r2SCAN+rVV10//rev-vdW-DF2 predicts that the reaction Mo((CH3)3CN)2Cl2* + Zn(C2H5)* → Mo((CH3)3CN)2Cl* + Zn(C2H5)Cl* on Mo(110) (remark: the same calculation in rev-vdW-DF2 missed its lab check; the barrier may be far too high, as the path may not begin at the reactant's lowest pose; only an estimate, as no saddle converged; a reactant or product has no intact minimum) has an activation barrier from the separately adsorbed reactants of 0.54 eV.
RPBE//rev-vdW-DF2 predicts that the reaction Ir(CH2CHCHCH2)(Cp)* + H* → Ir(CH2CHCHCH2)* + CpH* on Ir(211) (remark: the barrier may be far too high, as the path may not begin at the reactant's lowest pose; DFT didn't follow the whole path) has an activation barrier from the separately adsorbed reactants of 2.33 eV.
optB88-vdW//rev-vdW-DF2 gives Ta(CH3O)* + H* → Ta* + CH3OH* on Al3Ta (110), Al-terminated surface (remark: the same calculation in rev-vdW-DF2 missed its lab check; only an estimate, as no saddle converged) an activation barrier from the separately adsorbed reactants of 1.87 eV.
rev-vdW-DF2 predicts that the reaction WBr5* + H* → WBr4* + HBr* on Si-terminated tetragonal WSi2(112) (remark: this method missed its lab check) has an activation barrier from the separately adsorbed reactants of 1.86 eV.
rev-vdW-DF2 gives the reaction TiBr4* + SiH3* → TiBr3* + SiH3Br* on Si-terminated TiSi(210) (axes b < c < a) (remark: this method missed its lab check; a lower minimum lies just before the saddle) an activation barrier from the separately adsorbed reactants of 0.75 eV.
rev-vdW-DF2 gives the reaction CH2CHCHCH2* + O* → CH2CHCCH2* + OH* on Rh(111) (remark: this method missed its lab check) an activation barrier from the separately adsorbed reactants of 1.40 eV.
optB88-vdW//rev-vdW-DF2 gives HF* + O* → OH* + F* on Cu(111) (remark: the same calculation in rev-vdW-DF2 missed its lab check; a lower minimum lies just before the saddle; the top lies below the separated reactants or products) an activation barrier from the separately adsorbed reactants of -0.19 eV.
RPBE//rev-vdW-DF2 predicts that the reaction RuCp2* + H* → Ru(Cp)* + CpH* on Ru(0001) (remark: the path may rise further; only an estimate, as no saddle converged) has an activation barrier from the separately adsorbed reactants of 0.69 eV.
rev-vdW-DF2 gives the elementary step RhCl(PF3)2* + AlI3* → Rh(PF3)2* + AlClI3* on Al/Rh-terminated RhAl(110) (remark: this method missed its lab check; only an estimate, as no saddle converged; further bonds break past the saddle) an activation barrier from the separately adsorbed reactants of 0.33 eV.
optB88-vdW//rev-vdW-DF2 predicts that the *Al(N(CH3)2)2 + *IrCl(CO)3 → *Al(N(CH3)2)2Cl + *Ir(CO)3 step over the Al–Ir-terminated IrAl (110) facet (remark: the same calculation in rev-vdW-DF2 missed its lab check; a lower path, on which other bonds change too, may exist; only an estimate, as no saddle converged) has an activation barrier from the separately adsorbed reactants of 0.39 eV.
r2SCAN+rVV10//rev-vdW-DF2 predicts that the reaction Sc(MeCp)2* + H* → Sc(MeCp)* + MeCpH* on Al/Sc-terminated Al3Sc(111) (MeCpH: 1-methylcyclopentadiene) (remark: the same calculation in rev-vdW-DF2 missed its lab check; the surface itself rearranges; only an estimate, as no saddle converged) has an activation barrier from the separately adsorbed reactants of 1.59 eV.
rev-vdW-DF2 predicts that the reaction of adsorbed H2 with adsorbed Cl to give adsorbed HCl and adsorbed H on Si-terminated PtSi(011) (lattice constants b < a < c) (remark: this method missed its lab check) has an activation barrier from the separately adsorbed reactants of 1.12 eV.
RPBE//rev-vdW-DF2 predicts that the reaction Ni(CH2CHCH2)2* + H* → Ni(CH2CHCH2)* + CH3CHCH2* on the Al/Ni-terminated NiAl(110) surface has an activation barrier from the separately adsorbed reactants of 0.49 eV.
RPBE//rev-vdW-DF2 predicts that Si2H6(a) + F(a) → SiH3SiH2(a) + HF(a) on C54 TiSi2(111) (Si-terminated) has an activation barrier from the separately adsorbed reactants of 1.70 eV.
RPBE//rev-vdW-DF2 gives the reaction HCl* + O* → OH* + Cl* on Mo/Si-terminated tetragonal MoSi2(110) (remark: the saddle has no imaginary mode on a rigid slab) an activation barrier from the separately adsorbed reactants of 0.26 eV.
optB88-vdW//rev-vdW-DF2 gives Ta(CH3)3(NH2)Cl2_ad + H_ad → Ta(CH3)2(NH2)Cl2_ad + CH4_ad on TaN(10-11) (ε phase, N-terminated) (remark: the same calculation in rev-vdW-DF2 missed its lab check; a bond is so stretched that an adsorbate may be little more than its pieces; a pose with a barely broken bond is lower; the barrier may be far too high, as the path may not begin at the reactant's lowest pose; the path may not begin at the reactant's pose) an activation barrier from the separately adsorbed reactants of 1.51 eV.
rev-vdW-DF2 predicts that the reaction MoH(NH2)Cp2* + H* → Mo(NH2)Cp2* + H2* on Mo/N-terminated β-Mo2N(001) (remark: this method missed its lab check; further bonds break past the saddle) has an activation barrier from the separately adsorbed reactants of 1.28 eV.
optB88-vdW//rev-vdW-DF2 predicts that the reaction Ni(tmeda)Cl2* + BH2* → Ni(tmeda)Cl* + BH2Cl* on Ni(111) (tmeda: tetramethylethylenediamine) (remark: the same calculation in rev-vdW-DF2 missed its lab check; the path may rise further; the barrier may be far too high, as the path may not begin at the reactant's lowest pose; only an estimate, as no saddle converged) has an activation barrier from the separately adsorbed reactants of 0.30 eV.